Calculated properties

rev-vdW-DF2 predicts that SiH3CH3(ads) → CH3(ads) + SiH3(ads) on Mo3Si(110) (Si termination, F precoverage 17.7 nm⁻²) (surface cell area 1.35 nm²) (remark: this method missed its lab check on clean surfaces' barriers; the surface itself rearranges; the layer rearranges into a higher form than its reference, and a lower one may exist; only an estimate, as no saddle converged) has an ETS − EIS, with the adsorbed reactant as initial state of 4.26 eV, an activation energy of the reverse reaction from the separately adsorbed products of 1.28 eV and an ETS − E(gas-phase reactant) of 4.01 eV.

PBEsol on r²SCAN+rVV10 geometries gives an unsupported orthorhombic TiO2(001) film (α-PbO2 type, Pbcn, 6 cation layers) (Miller indices referred to a 4.5 × 5.5 × 4.9 Å cell, 2×1 surface cell, 2 HF adsorbed per 50 Å² cell on each surface) (remark: not checked against measurements) a γ_surf (mean of both faces, relative to the crystal and free HF at 0 K) of 0.09 J/m² and an energy of adsorption on the initially bare film, per HF (negative when energetically favoured) of -1.721 eV.

r²SCAN+rVV10 predicts that the etch step (*O)2SiF2 + HCl(g) → (*O)SiClF2 + *OH (HCl breaking the Si-O back bond; once the site has reacted with 1 HF) on amorphous SiO2 with 4.1 F per nm² (at the Si that starts bonded to F at 1.56, F at 1.57, O at 1.60 and O at 1.60 Å, whose 1.60 Å bond breaks, 1.45 nm² cell) (remark: one patch of a glass that a learned potential made; one site of one small amorphous model; the surface is metastable, as it has a lower form; charges from the smooth valence density) has a transition-state Bader charge summed over all atoms of the incoming gas of -0.02 e and an overall Bader (AIM) charge on the atoms of gas-phase origin with the products adsorbed on the surface of -0.04 e.

HSE gives a P atom occupying a S lattice site (P_S) in cubic zinc monosulfide (total magnetic moment 0 μB for q = +3 and 1 μB for q = +2) (remark: it has rearranged away from the named sites; one charge is never the lowest (negative U)) a mass-weighted atomic displacement between the relaxed +3 and +2 charge states of 8.42 amu^½ Å and a largest atom displacement on changing charge state, +3/+2 of 0.70 angstrom.